{"compound": "Zn3Sb2", "space_group": "P42/nmc", "system": "no spin", "method": "r²SCAN+rVV10", "density [g/cm³]": 6.02, "cohesive energy [eV/atom]": 2.13, "states at Fermi level [per eV per atom]": 0.033, "measured": "Zn3Sb2 (phase not stated): density = 6.327 g/cm³ (specific gravity)"}
{"compound": "BaMnS5Sc2", "space_group": "Pnma", "method": "r2SCAN", "density [g/cm³]": 3.65, "energy above competing phases [meV/atom]": 53, "cohesive energy [eV/atom]": 5.12}
{"compound": "BaYCuO3", "space_group": "C2/c", "method": "r2SCAN", "density [g/cm³]": 5.20, "energy above competing phases [meV/atom]": 72, "cohesive energy [eV/atom]": 5.74}
{"compound": "Ag2Ir2O5", "space_group": "Cmcm", "method": "r2SCAN", "density [g/cm³]": 10.15, "energy above competing phases [meV/atom]": 164, "cohesive energy [eV/atom]": 4.32}
{"compound": "AsC4Ta2TiV2", "space_group": "P63/mmc", "method": "PBEsol", "density [g/cm³]": 9.58, "energy above competing phases [meV/atom]": -2, "states at Fermi level [per eV per atom]": 0.27}
{"compound": "ZrMoO5", "space_group": "P-1", "method": "r²SCAN+rVV10", "density [g/cm³]": 5.25, "energy above competing phases [meV/atom]": 50, "cohesive energy [eV/atom]": 6.53}
{"compound": "Mg2ScSi2", "space_group": "Cmmm", "method": "r2SCAN", "density [g/cm³]": 2.66, "energy above competing phases [meV/atom]": 93, "cohesive energy [eV/atom]": 3.73, "states at Fermi level [per eV per atom]": 0.40}
{"compound": "S3Sn", "space_group": "P1", "method": "r²SCAN+rVV10", "density [g/cm³]": 3.75, "energy above competing phases [meV/atom]": 11, "cohesive energy [eV/atom]": 3.55}
{"compound": "ordered Ga0.5Al1.5O3", "space_group": "Pc", "method": "r2SCAN", "density [g/cm³]": 4.67, "energy above competing phases [meV/atom]": 12, "cohesive energy [eV/atom]": 6.06}
{"compound": "γ-CuI", "space_group": "F-43m", "method": "r2SCAN", "density [g/cm³]": 5.80, "energy above competing phases [meV/atom]": 21, "cohesive energy [eV/atom]": 2.77, "measured": "density = 5.63 g/cm³ (298 K), cohesive energy = 124.6 kcal/mol (298 K)"}
{"compound": "Al6As2Co5Fe", "space_group": "Cm", "method": "r2SCAN", "density [g/cm³]": 5.59, "energy above competing phases [meV/atom]": 202, "cohesive energy [eV/atom]": 4.29, "states at Fermi level [per eV per atom]": 0.34}
{"compound": "CoFeN4Sr4", "space_group": "P21/m", "method": "r2SCAN", "density [g/cm³]": 4.55, "energy above competing phases [meV/atom]": 18, "cohesive energy [eV/atom]": 4.30, "states at Fermi level [per eV per atom]": 0.07}